amorphous HfO2 bearing 6.7 fluorine atoms per square nanometer, C atom (bonded to O and 2 C; one of 2 alike) of intact adsorbed acetylacetone (enol), adsorption density 0.84 nm⁻² by r2SCAN ΔSCF on r2SCAN+rVV10 geometries (remark: its lab check passed, but had no case like this; one small patch, and a learned potential made the glass; the surface is metastable, as it has a lower form; less sure, as electrons probably drifted into a level that the hole pulls down) → C 1s binding energy (referenced to the vacuum level of the adsorbate-free surface, calibrated to one measured line) 293.61 eV